First-principles data

We ran DFT (PBEsol) on AgCdInS3 (Cm) and found that its lowest zone-centre optic mode frequency (negative when imaginary) is 34.91 cm⁻¹.

We ran DFT (PBEsol) on orthorhombic ordered Mg0.75Zn0.25O (Pmmm, orthorhombic) (at 16 GPa) and found that its lowest zone-centre optic mode frequency (negative when imaginary) is 177.6 cm⁻¹, its κl,avg (300 K) is 34.22 W/m-K and its average lattice thermal conductivity of the isotopically pure crystal at room temperature is 36.33 W/m-K.

When orthorhombic Ta4Au (Fmmm, orthorhombic) (-3% biaxial strain in the (010) plane, other dimensions held) is calculated with EAM (force field) (remark: doubtful: it relaxed to a cell whose proportions differ from the given one's by over 8%), the lowest zone-centre optic mode frequency (negative when imaginary) is 20.78 cm⁻¹.

When orthorhombic YCuSe2 (Pnma, orthorhombic) is calculated with r2SCAN meta-GGA, the lowest zone-centre optic mode frequency (negative when imaginary) is 33.12 cm⁻¹, the κl,avg (300 K) is 1.217 W/m-K and the average lattice thermal conductivity of the isotopically pure crystal at room temperature is 1.219 W/m-K.

When orthorhombic thorium oxyfluoride (Pmmn, orthorhombic) is calculated with r2SCAN meta-GGA, the lowest zone-centre optic mode frequency (negative when imaginary) is 19.52 cm⁻¹.

When monoclinic Sr2ZnO2Br2 (C2/m, monoclinic) (on the lattice of Sr2ZnO2I2) is calculated with r2SCAN meta-GGA, the lowest zone-centre optic mode frequency (negative when imaginary) is 20.87 cm⁻¹, the direction-averaged optical dielectric constant is 3.259 and the static refractive index n(0) averaged over directions is 1.805.

When triclinic CuC2NH2Br (P-1, triclinic) (-2.4% biaxial strain in the (010) plane) is calculated with rVV10, the lowest zone-centre optic mode frequency (negative when imaginary) is 37.93 cm⁻¹.

When rhombohedral LiIrS2 (R-3m, rhombohedral) is calculated with DFT (PBEsol) (remark: doubtful: two programs disagree under PBEsol), the lowest zone-centre optic mode frequency (negative when imaginary) is 93.71 cm⁻¹.

When monoclinic CsNaSn2O3 (C2, monoclinic) is calculated with MACE-MPA-0 (machine-learned potential), the lowest zone-centre optic mode frequency (negative when imaginary) is 12.23 cm⁻¹.

When tetragonal TaVRu2 (P4/mmm, tetragonal) is calculated with DFT (PBEsol), the lowest zone-centre optic mode frequency (negative when imaginary) is 99.87 cm⁻¹.

When orthorhombic PbGeSi6 (Amm2, orthorhombic) is calculated with PET-OMat-S (machine-learned potential), the lowest zone-centre optic mode frequency (negative when imaginary) is 36.88 cm⁻¹.

When 1T-HfSe2 (P-3m1) (-2.4% uniaxial strain along [11-20], other dimensions held) is calculated with HSE06+D3(BJ), the lowest zone-centre optic mode frequency (negative when imaginary) is 110.3 cm⁻¹.

We ran DFT (PBEsol) on tetragonal TiNi6Cd (P4/mmm, tetragonal) and found that its lowest zone-centre optic mode frequency (negative when imaginary) is 120.0 cm⁻¹.

We ran vdW-DF-cx on cubic LiVCoAl (F-43m, cubic) (-1.2% biaxial strain in the (001) plane) and found that its lowest zone-centre optic mode frequency (negative when imaginary) is 240.2 cm⁻¹.

We ran HSE06 hybrid DFT on tetragonal MoPt2Zn (P4/mmm, tetragonal) (on the lattice of MoRh2Zn) and found that its lowest zone-centre optic mode frequency (negative when imaginary) is 112.0 cm⁻¹.

When WCoPt (Imm2) (+2% uniaxial strain along [010]) is calculated with DFT (PBEsol), the lowest zone-centre optic mode frequency (negative when imaginary) is 120.2 cm⁻¹.